Task: estimate the DFT (LDA) result for the Zn<sub>Al</sub> defect in ordered In<sub>0.5</sub>Al<sub>0.5</sub>S (Ima2) (substitution level 1/8) (remark: doubtful: it includes the strain energy of another functional's geometry).
Answer: substitution energy E<sub>sub</sub> 1.49 eV

Q: What does DFT (LDA) give for the Sn<sub>Al</sub> defect in RhGa<sub>4</sub>Al (I4/mcm) (substitution level 1/4) (remark: doubtful: it includes the strain energy of another functional's geometry)?
A: The substitution energy E<sub>sub</sub> is 0.76 eV.

Task: estimate the DFT-PBEsol result for the Cd<sub>In</sub> defect in Zr<sub>6</sub>PdIn (Pm-3) (substitution level 1/4).
Answer: substitution energy E<sub>sub</sub> 0.71 eV

Task: estimate the DFT (r2SCAN) result for the Zn<sub>Ga</sub> defect (4-fold site) in Sr<sub>2</sub>Au<sub>4</sub>Ga<sub>3</sub>Ge (C222) (substitution level 1/9).
Answer: substitution energy E<sub>sub</sub> 0.11 eV

Q: What does MS-B86bl give for the Sn<sub>Al</sub> defect (site 1 of 3) in WAl<sub>5</sub> (P6<sub>3</sub>22) (substitution level 1/30) (remark: doubtful: it includes the strain energy of another functional's geometry)?
A: The substitution energy E<sub>sub</sub> is 1.32 eV.

Q: What does DFT (r2SCAN) give for the Cd<sub>Ti</sub> defect in MnTiVSe<sub>4</sub> (P1) (substitution level 1/4)?
A: The substitution energy E<sub>sub</sub> is 2.96 eV.

Task: estimate the DFT-PBEsol result for Pt substituting for Cu in Sc3Cu3SiGe2 (P31m) (1 in 9).
Answer: substitution energy E<sub>sub</sub> -1.22 eV

Task: estimate the BLYP result for the Zr<sub>Ti</sub> defect in Ti<sub>2</sub>In<sub>5</sub> (P4/mbm) (substitution level 1/8) (remark: doubtful: it includes the strain energy of another functional's geometry).
Answer: substitution energy E<sub>sub</sub> -0.44 eV

Q: What does vdW-DF3-opt1 give for Mo substituting for W in Co2WSi3 (P-4m2) (1 in 4)?
A: The substitution energy E<sub>sub</sub> is -0.23 eV.

Task: estimate the DFT (r2SCAN) result for the Al<sub>Sn</sub> defect in SnS<sub>2</sub> (I-42d) (substitution level 1/10).
Answer: substitution energy E<sub>sub</sub> -0.56 eV

Q: What does PET-OMat-S+D3(BJ) (machine-learned potential) give for the P<sub>S</sub> defect (site 1 of 4) in ordered Ga<sub>0.625</sub>Al<sub>0.375</sub>Se<sub>0.5</sub>S<sub>0.5</sub> (P3m1) (substitution level 1/12)?
A: The substitution energy E<sub>sub</sub> is 1.92 eV.

Task: estimate the SCAN+rVV10 result for the Ga<sub>Al</sub> defect (next to 1 Ag, 6 Al and 5 Cu) in Ag<sub>3</sub>Cu<sub>2</sub>Al<sub>5</sub> (Cm) (substitution level 1/15) (remark: doubtful: it includes the strain energy of another functional's geometry).
Answer: substitution energy E<sub>sub</sub> 0.21 eV

Task: estimate the r2SCAN+rVV10 result for Pd substituting for Ir (site 2 of 3) in Sc3Ir2Ni (P-3m1) (1 in 12).
Answer: substitution energy E<sub>sub</sub> 0.30 eV

Task: estimate the DFT (r2SCAN) result for the Cl<sub>S</sub> defect in ordered InTe<sub>0.4</sub>Se<sub>0.4</sub>S<sub>0.2</sub> (R3m) (substitution level 1/4) (remark: doubtful).
Answer: substitution energy E<sub>sub</sub> -0.34 eV

Q: What does mBEEF give for the Sn<sub>Ga</sub> defect in chalcopyrite CuGaS<sub>2</sub> (substitution level 1/8) (remark: doubtful: it includes the strain energy of another functional's geometry)?
A: The substitution energy E<sub>sub</sub> is 2.07 eV.

Q: What does PET-OMat-S (machine-learned potential) give for the Cr<sub>Co</sub> defect in Heusler MnCo<sub>2</sub>Si (Fm-3m) (substitution level 1/16)?
A: The substitution energy E<sub>sub</sub> is 0.37 eV.